1. CH₃N(C)CH₂* dissociation to CH₃N(C)CH* + H* at the (0001) surface of ruthenium: harmonic transition-state theory on optB88-vdW//rev-vdW-DF2 (remark: the same calculation in rev-vdW-DF2 missed its lab check on barriers) log10 of the forward rate constant in s⁻¹ (200 °C) 7.0, log10 of the forward rate constant in s⁻¹ (300 °C) 8.1, log10 of the forward rate constant in s⁻¹ (400 °C) 8.9, log10 of the backward rate constant in s⁻¹ (300 °C, per site at unit coverages) 7.4
2. MoO(OH)I₂(a) → MoOI₂(a) + OH(a) on the molybdenum (111) surface: harmonic transition-state theory on r2SCAN+rVV10//rev-vdW-DF2 (remark: the same calculation in rev-vdW-DF2 missed its lab check on barriers; the barrier may be far too high, as the path may not begin at the reactant's lowest pose; only an estimate, as no saddle converged) log10 of the forward rate constant in s⁻¹ (200 °C) 1.5, log10 of the forward rate constant in s⁻¹ (300 °C) 3.5, log10 of the forward rate constant in s⁻¹ (400 °C) 4.9